Crystal & Case & Method & Remark & Energy relative to the bulk rutile (P42/mnm) phase and free HF at 0 K [meV per cation] & Energy of the crystal that it was cut from relative to the bulk rutile (P42/mnm) phase [meV per cation] \\
\hline
free-standing (100)-oriented anatase TiO2 film (I41/amd, 8 cation layers thick) & 2×1 cell, with 4 HF taken up on each face per 72 Å² cell & one-shot HSE06 on r²SCAN+rVV10 orbitals and geometries & not checked against measurements; these methods wrongly put other TiO2 phases below rutile & -212.7 & -90.5 \\